Calculated properties

Crystal  Space group  Theory  Mean atomic volume [Å^3/atom]
Sn4Si  C2/c  r²SCAN  32.0